{"formula": "(010) Zr3TiVN5 surface", "sg": "Imm2, no. 44", "case": "8.9 Å film", "xc": "DFT-r2SCAN", "remark": "not the ground state; doubtful", "spin polarization around the Fermi energy [%]": -4.53}
{"formula": "MgNi2O4", "sg": "Cmcm, no. 63", "case": "neutral F interstitial defect, 42-atom cell", "xc": "DFT-r2SCAN", "remark": "doubtful: the average over energy may be far from the value at the Fermi level itself, and can even change the other way", "spin polarization around the Fermi energy [%]": 90.94}
{"formula": "MgCe", "sg": "Pm-3m, no. 221", "case": "neutral Mg vacancy defect, 32-atom cell", "xc": "DFT-PBEsol", "spin polarization around the Fermi energy [%]": 49.48, "net magnetic moment of the simulation cell (spin only) [μB]": 11.14, "maximum local spin moment [μB]": 0.662}
{"formula": "(100) TmCo2Ge2 surface", "sg": "I4/mmm, no. 139", "case": "3.9 Å film", "xc": "LDA+U", "spin polarization around the Fermi energy [%]": 16.22, "maximum local spin moment [μB]": 1.046}